(001)-oriented anatase TiO2 after surface hydroxylation (4.7 × 10¹⁴ terminal OH groups/cm²), surface Ti atom (bonded to 6 O; 1.5 Å below the adsorbate-free surface's top heavy atom) beside the adsorbed product of the step O-H* + MoO2Cl2 → O-MoO2Cl* + HCl, adsorbed at a surface density of 0.78 × 10¹⁴ per cm² by PBEsol ΔSCF on r2SCAN+rVV10 geometries (remark: its lab check passed, but had no case like this; the real surface's full reconstruction is left out; the product may have lower forms; less sure for a transition metal in a compound) → binding energy offset of the titanium 2p3/2 photoemission peak from the substrate's own peak -0.05 eV
bare, unpassivated (100) TiN, surface Ti atom (bonded to 5 N, and to Cl of the adsorbate; 0.1 Å below the adsorbate-free surface's top heavy atom; one of 3 alike) beside reacted SiHCl3 (split into Cl2HSi (on Ti) and Cl (on Ti)), adsorbed at a surface density of 0.86 × 10¹⁴ per cm² by r2SCAN ΔSCF on r2SCAN+rVV10 geometries (remark: its lab check passed, but had no case like this; other products may be lower) → binding energy offset of the titanium 2p3/2 photoemission peak from the substrate's own peak 0.24 eV, initial-state contribution to the substrate-referenced titanium 2p3/2 binding-energy shift 0.36 eV, final-state (screening) contribution to the Ti 2p3/2 binding energy shift from the substrate line -0.12 eV
bare (001) surface of C54-TiSi2, surface Ti atom (bonded to 8 Si, and to O of the adsorbate; level with the adsorbate-free surface's top heavy atom; one of 2 alike) beside intact adsorbed EtCOOH, adsorbed at a surface density of 0.64 × 10¹⁴ per cm² by RPBE ΔSCF on r2SCAN+rVV10 geometries (remark: its lab check passed, but had no case like this; the thin slab distorts; the surface is metastable, as it has a lower form; a bond of the surface opens) → binding energy offset of the titanium 2p3/2 photoemission peak from the substrate's own peak 0.51 eV